{"compound": "Pd3Fe2Co", "space_group": "Cm", "method": "DFT (PBEsol)", "calculated electronic band gap [eV]": 0.00}
{"compound": "Sn2Ge3O8", "space_group": "C2/m", "system": "in the unit cell of Zn2Ge3O8", "method": "r2SCAN meta-GGA", "calculated electronic band gap [eV]": 1.92}
{"compound": "SnGeS2Se2", "space_group": "Cm", "method": "rev-vdW-DF2", "calculated electronic band gap [eV]": 0.31}
{"compound": "RuFeZn4", "space_group": "Pmmm", "method": "DFT (PBEsol)", "calculated electronic band gap [eV]": 0.00}
{"compound": "rutile-type PdF2", "space_group": "P42/mnm", "system": "started as Pnnm", "method": "DFT (PBEsol)", "calculated electronic band gap [eV]": 0.00}
{"compound": "α-WCl6", "system": "under 3 GPa", "method": "HSE06+D3", "calculated electronic band gap [eV]": 2.46}
{"compound": "Sr2Pt3Sb4", "space_group": "P-4m2", "method": "HSE06 hybrid DFT", "calculated electronic band gap [eV]": 0.00}
{"compound": "Au6Sn2Bi3Sb", "space_group": "Amm2", "method": "HSE06 hybrid DFT", "calculated electronic band gap [eV]": 0.00}
{"compound": "MnFe2Al4", "space_group": "R-3m", "system": "under 15 GPa", "method": "DFT-LDA", "remark": "doubtful", "calculated electronic band gap [eV]": 0.00}
{"compound": "C16H11IO", "space_group": "P1", "method": "DD-PBE0", "calculated electronic band gap [eV]": 3.93}
{"compound": "La6FeBi2", "space_group": "P-62m", "system": "in the unit cell of Y6FeBi2", "method": "HSE06 hybrid DFT", "calculated electronic band gap [eV]": 0.00}
{"compound": "PdGa6", "space_group": "P4/mmm", "method": "LDA+SOC", "calculated electronic band gap [eV]": 0.00}
{"compound": "PbGe7SeTe7", "space_group": "Cm", "system": "under uniaxial strain of -3% in the [100] direction", "method": "HSE06 hybrid DFT", "remark": "doubtful: the cell's symmetry or starting geometry may have kept it from a lower structure", "calculated electronic band gap [eV]": 0.68}
{"compound": "Y2CuAgSe4", "space_group": "C2/m", "system": "0% unlike-species pairs, C2/m ordering", "method": "B3PW91", "calculated electronic band gap [eV]": 2.47}
{"compound": "Y3Co4As4", "space_group": "Immm", "method": "HSEsol", "calculated electronic band gap [eV]": 0.00}
{"compound": "Ti3InN", "space_group": "Pm-3m", "system": "+2.4% (111) biaxial strain, out-of-plane dimension fixed", "method": "HSE06 hybrid DFT", "calculated electronic band gap [eV]": 0.00}
{"compound": "FePtAs6", "space_group": "C2/m", "method": "HSE06 hybrid DFT", "calculated electronic band gap [eV]": 0.26}
{"compound": "Ti4GaC2S", "space_group": "P-6m2", "method": "r2SCAN meta-GGA", "calculated electronic band gap [eV]": 0.00}
{"compound": "AgCu2Cl4", "space_group": "P-42m", "method": "LAK", "calculated electronic band gap [eV]": 0.00}
{"compound": "MgCd3Hg2Te6", "space_group": "C2", "method": "r2SCAN0", "calculated electronic band gap [eV]": 2.03}
{"compound": "CoPd2Zn", "space_group": "P4mm", "system": "+1.5% biaxial strain in the (001) plane, other dimensions held", "method": "DFT-LDA", "calculated electronic band gap [eV]": 0.00}
{"compound": "Ba2SrUO6", "space_group": "R-3", "method": "r2SCAN meta-GGA", "calculated electronic band gap [eV]": 2.53}
{"compound": "Cs2GeF6", "space_group": "Fm-3m", "method": "HSE06 hybrid DFT", "calculated electronic band gap [eV]": 8.75}
{"compound": "Co2Cu3Fe3", "space_group": "Pm", "method": "r2SCAN meta-GGA", "calculated electronic band gap [eV]": 0.00}
{"compound": "Cd2SeTe", "space_group": "P3m1", "system": "+2% (11-20) biaxial strain", "method": "HSE06 hybrid DFT", "calculated electronic band gap [eV]": 0.84}
{"compound": "Pb2SnSiSb4", "space_group": "I-4", "system": "under 3 GPa", "method": "r2SCAN meta-GGA", "calculated electronic band gap [eV]": 0.00}
{"compound": "C2H7NS", "space_group": "Cc", "method": "HSE06 hybrid DFT", "calculated electronic band gap [eV]": 4.87}
{"compound": "SrB2PtO6", "space_group": "R-3", "system": "-3.6% (0001) biaxial strain", "method": "DFT (PBEsol)", "calculated electronic band gap [eV]": 2.44}
{"compound": "In6GaAs7", "space_group": "R3", "system": "in the unit cell of In6GaP7", "method": "DFT (PBEsol)", "calculated electronic band gap [eV]": 0.28}
{"compound": "Nb6Ti7", "space_group": "R-3m", "system": "in the unit cell of Nb6Mn7", "method": "HSE06 hybrid DFT", "calculated electronic band gap [eV]": 0.00}
{"compound": "ZnCd2Sn3O6", "space_group": "P4mm", "method": "rev-vdW-DF2", "calculated electronic band gap [eV]": 0.00}
{"compound": "KBiF6", "space_group": "R-3", "method": "HSE06 hybrid DFT", "calculated electronic band gap [eV]": 5.48}